Computed values

a near-interface carbon interstitial in SiO2/4H-SiC(11-20) (0.7 Å into the amorphous SiO2 from interface 2, bonded to 1 C + 1 O at charge +2, bonded to 1 C + 1 O + 1 Si at charge -2) was studied in DFT-r2SCAN (remark: one site in one model; shallow levels aren't counted), where its favoured charge state with the Fermi energy at the 4H-SiC VBM equals 2 e and its stable charge state at the CBM of 4H-SiC equals 0.00 e.